monoclinic C$_{14}$H$_{18}$Cl$_{4}$MoN$_{2}$ (No. 12)
functional: r2SCAN+rVV10
mean Bader charge on nitrogen atoms: -1.36 e
mean Bader charge on hydrogen atoms: 0.06 e
mean Bader charge on molybdenum atoms: 2.02 e
mean Bader charge on carbon atoms: 0.14 e
mean Bader charge on chlorine atoms: -0.57 e

orthorhombic Cu$_{4}$Ge$_{2}$Sc$_{3}$Si$_{2}$ (No. 71)
functional: r2SCAN
mean Bader charge on scandium atoms: 1.57 e
mean Bader charge on copper atoms: -0.34 e
mean Bader charge on germanium atoms: -1.16 e
mean Bader charge on silicon atoms: -0.52 e

monoclinic AuI$_{4}$Ir (No. 15)
functional: r2SCAN+rVV10
mean Bader charge on gold atoms: -0.01 e
mean Bader charge on iridium atoms: 0.16 e
mean Bader charge on iodine atoms: -0.04 e

orthorhombic CaSe$_{4}$Y$_{2}$ (No. 63)
functional: r2SCAN+rVV10
mean Bader charge on calcium atoms: 1.53 e
mean Bader charge on yttrium atoms: 1.97 e
mean Bader charge on selenium atoms: -1.37 e